B3LYP-D4/C-PCM with 12 explicit outer waters predicts that aqueous [Sn(C10H12N2O8)(H2O)2] (square antiprismatic, singlet, ligand bound by 2 amine N and 4 carboxyl O; ligand, in any protonation state: ethylenediaminetetraacetate) has an average Sn–O(carboxyl) bond length of 2.148 angstrom, an average Sn–N(amine) bond length of 2.449 angstrom, a mean Sn–O(water) bond distance of 2.248 angstrom, a total number of HBs donated to the outer solvating waters of 4 and a n_HB accepted from outer-shell waters of 8.